| formula | space group | method | result |
|---|---|---|---|
| orthorhombic AuAg₃Ti₃ | Amm2 | DFT-PBEsol | magnetic moment 0.06 μB/atom |
| rhombohedral Ni₂PtGe₄ | R3̄m | DFT-PBEsol | formation energy -0.35 eV/atom |